Calculated properties

Compound	Space group	System	Method	Remark	Ionization energy [eV]	measured
wurtzite InN	P63mc	(10-10) surface, 12.3 Å film	PBE	-	4.99	-
Bi₂Te₂Se	R3̄m, #166	atomically thin sheet, 1L	PBE+D3(BJ)	-	5.37	-
In₂SeS	P3m1, #156	atomically thin sheet, 1L	r2SCAN+D3(BJ)	doubtful	6.57	-
BeZnSTe	Cm, #8	(010) surface, 9.7-Å-thick slab	PBEsol	-	5.67	-
alpha-RbAlF₄	P4/mbm, #127	(100) surface, 10.4-Å-thick slab	PBEsol	-	7.41	-
Zn₂SSe	R3m, #160	(112̄0) surface, 7.9-Å-thick slab	LDA	-	6.02	-
LiSi₂N₃	Cmc2₁, #36	(110) surface, 9.1-Å-thick slab	LDA	-	5.82	-
Al₃PSb₂	Imm2, #44	(100) surface, 4.2-Å-thick slab	LAK	-	5.58	-
Pt₃SeS₅	R3, #146	atomically thin sheet, 1L	PBE+D3(BJ)	doubtful	6.37	-
AlAs	-	(110) surface, 8.0-Å-thick slab	LDA	-	5.56	AlAs (F-43m): ionisation energy = 6 eV
Ga₂SeS	R3m, #160	atomically thin sheet, layer count 3	LDA	doubtful	5.09	-
cubic CsO4Cl	F-43m	(001) surface, 4.0 Å film	PBE	-	6.78	-
ZnGeN₂	R3m, #160	(112̄0) surface, 4.8-Å-thick slab	LDA	-	5.92	-
rock salt NaBr	-	(001) surface, 6.0-Å-thick slab	HSE06@PBE	-	7.39	-
wurtzite GaP	P63mc	(10-10) surface, 6.6 Å film	LDA	-	5.44	GaP (F-43m): ionisation energy = 5.86 eV
CsLaNF	R3m, #160	(112̄0) surface, 3.9-Å-thick slab	RPBE	-	1.59	-
Li₂CoTiO₄	C2/m, #12	(010) surface, 5.9-Å-thick slab	HSE06	-	6.35	-
LuGaO₃	C2/m, #12	(001) surface, 11.9-Å-thick slab	PBE+D3(BJ)	-	6.47	-
GeCrTe3	-	Al substituting for Cr in a sheet, 25% Al	PBE	-	4.98	-
CsI₃	Pnma, #62	(001) surface, 15.1-Å-thick slab	PBE	-	5.96	-
Ga₂AlAs₂Sb	I4̄m2, #119	(100) surface, 4.2-Å-thick slab	PBE	-	4.97	-
GaN	-	(101̄0) surface, 8.4-Å-thick slab	PBE	-	5.66	GaN (P63mc): ionisation energy = 7.5 eV (p-type; sum of electron affinity and band gap)
2H-WTe₂	P6₃/mmc, #194	atomically thin sheet, layer count 3	HSE06@PBE	-	4.74	-
GeTe	-	(11-20) film, about 13 Å thick, with Pb for the outermost Ge	HSE06	-	4.44	-